## ScAl [Pm$\bar{3}$m], Cl at a vacancy trap on the Sc sublattice, Cl with 1 Al and 4 Sc neighbors, one Al having left its site to become an antisite on the Sc sublattice, including vacancy formation, Cl and Sc chemical potentials from gaseous Cl$_{2}$ and pure Sc
RPBE on rescaled r2SCAN geometries results
remark: not checked against measurements
solution energy (without zero-point energy): 1.24 eV
solution energy (with zero-point energy from r2SCAN): 1.27 eV

## an extra Sn atom in amorphous SiO2, charge +1, Fermi level at mid-gap, mean over cells' lowest sites
DD-PBE0 on r2SCAN geometries results
remark: not checked against measurements; a learned potential made the glass
solution energy (against a free Sn atom): -1.36 eV

## a-Si:H with C_H = 10 at.% (simulation cell: H$_{12}$Si$_{108}$), one CO molecule, most stable location in one simulation box, center-to-nearest-atom distance in undisturbed glass: 2.88 Å, shortest contact: C···Si 2.62 Å
r2SCAN on r2SCAN+rVV10 geometries results
remark: not checked against measurements; a learned potential made the glass; for the intact gas, which may also react with the glass
solution energy (from the free gas, negative if bound): 0.50 eV

## TiAl3 [I4/mmm], Zn on Ti's site
RPBE on r2SCAN geometries results
remark: not checked against measurements
solution energy (against bulk Zn and bulk Ti): 2.25 eV

## Nb [Im-3m], interstitial C, most stable site, C next to 6 Nb, C taken from CH4 with release of H2
PBEsol on rescaled r2SCAN geometries results
remark: the same calculation in r2SCAN missed its lab check on heats of solution
solution energy (without zero-point energy): 0.46 eV
solution energy (with zero-point energy from r2SCAN): -0.08 eV

## niobium nitride (NbN) [P$\bar{6}$m2], Mo$_{\mathrm{Nb}}$ center
PBEsol on r2SCAN geometries results
remark: not checked against measurements
solution energy (against bulk Mo and bulk Nb): 1.24 eV

## interstitially incorporated Ga in amorphous InGaZnO$_{4}$, +3 charge state, Fermi level at the middle of the gap, averaged over supercells using the most stable site in each
HSE06 on r2SCAN geometries results
remark: not checked against measurements; a learned potential made the glass
solution energy (against a free Ga atom): -7.42 eV

## methyl-terminated OSG (SiCOH) with Me/Si = 1.0 (Si$_{22}$C$_{22}$O$_{33}$H$_{66}$ cell), one Ne atom, most stable location in one simulation box, center-to-nearest-atom distance in undisturbed glass: 2.37 Å, shortest contact: Ne···H 2.54 Å
r2SCAN+rVV10 results
remark: not checked against measurements; the glass is a bond-switching model
solution energy (from the free gas, negative if bound): -0.12 eV
zero-point correction to the solution energy: 0.01 eV